Simulation summary

crystal & symmetry & system & theory & result \\
\hline
AlGa & - & film with its surfaces parallel to the (10$\bar{1}$0) planes, approx. thickness: 8 Å, orientation: {211} (parent cubic basis), substitution: In for outermost Al & DFT (PBEsol) & mean nearest-neighbour (NN) spacing 2.791 angstrom; geometric thickness (center to center of the outermost atoms) 7.812 angstrom; substituent–host nearest-neighbor distance in the film 2.946 angstrom \\
YRe2SiC & Cmcm & - & RPBE & average volume per atom 15.9 A^3/atom \\
Cu2NF & P-4m2 & - & r2SCAN meta-GGA & DOS near E$_{F}$ (about ±0.4 eV) 0.341 states/eV per atom \\
tetragonal Al$_{2}$Ga$_{2}$SbAs$_{3}$ & P$\bar{4}$m2, no. 115 & selenium at the antimony position (SeSb), 1/4 substitution & DFT (PBEsol) & computed largest energy gap near the Fermi level 0.562 eV; computed electronic gap between occupied and empty levels 0.000 eV \\